Crystal	System	Method	Remark	Result
(101)-oriented α-cristobalite SiO₂ with a single-silanol surface concentration of 4.9 × 10¹⁴ cm⁻²	Zr atom (in C9H17N2O3Zr; bonded to 2 N and 5 C, and to O of the surface) of the adsorbed product of the step O-Zr(C5H5)(NMe2)2* + O3 → O-Zr(C5H5)(NMe2)(NMeCH2-OOOH)* (earlier: ZrCp(NMe2)3 binds at O-H and loses NMe2 as HNMe2), coverage 0.61 × 10¹⁴ cm⁻²	PBEsol ΔSCF on r2SCAN+rVV10 geometries	not checked against measurements; the product may have lower forms; less sure for a transition metal in a compound	core-level Zr 3d5/2 binding-energy shift (relative to Zr bonded to 3 N and 5 C in gaseous ZrCp(NMe2)3) 1.31 eV
hydroxyl-covered monoclinic ZrO₂(1̄11) with a bridging OH density of 4.5 × 10¹⁴ cm⁻²	surface Zr atom (bonded to 6 O, and to S of the adsorbate; 1.6 Å below the adsorbate-free surface's top heavy atom) beside intact adsorbed EtSH, coverage 0.75 × 10¹⁴ cm⁻²	PBEsol ΔSCF on r2SCAN+rVV10 geometries	its lab check passed, but had no case like this; at best metastable, as a reacted form is lower; less sure for a transition metal in a compound	Zr 3d5/2 BE shift from the substrate signal -0.25 eV
(0001)-oriented α-Al₂O₃ with its surface hydroxylated to 15.3 bridging OH per nm²	Zr atom (in C9H17N2Zr; bonded to 2 N and 5 C, and to 3 O of the surface) of the adsorbed product of the step O-H* + ZrCp(NMe2)3 → O-Zr(C5H5)(NMe2)2* + HNMe2, coverage 0.73 × 10¹⁴ cm⁻²	PBEsol ΔSCF on r2SCAN+rVV10 geometries	not checked against measurements; the product may have lower forms; less sure for a transition metal in a compound	core-level Zr 3d5/2 binding-energy shift (relative to Zr bonded to 3 N and 5 C in gaseous ZrCp(NMe2)3) -0.40 eV
Ru(0001) with one hcp-bound O atom per four top-layer Ru atoms (2×2 periodicity)	Zr atom (bonded to 4 N, and to O and Ru of the surface) of intact adsorbed Zr(NMe2)4, coverage 0.99 × 10¹⁴ cm⁻²	RPBE ΔSCF on r2SCAN+rVV10 geometries	not checked against measurements; less sure for a transition metal in a compound	core-level Zr 3d5/2 binding-energy shift (relative to Zr bonded to 4 N in gaseous Zr(NMe2)4, after adding the adsorbate-free surface's work function) 0.08 eV
a-HfO₂ functionalized with OH at 6.7 groups/nm²	Zr atom (in C8H25N4Zr; bonded to 4 N, and to 2 O of the surface) of reacted Zr(NMe2)4 (turned into C8H25N4Zr (with H from the slab, on Hf and O)), coverage 0.84 × 10¹⁴ cm⁻²	HSE06 ΔSCF on r2SCAN+rVV10 geometries	not checked against measurements; one small patch, and a learned potential made the glass; other products may be lower; less sure for a transition metal in a compound	core-level Zr 3d5/2 binding-energy shift (relative to Zr bonded to 4 N in gaseous Zr(NMe2)4) 0.69 eV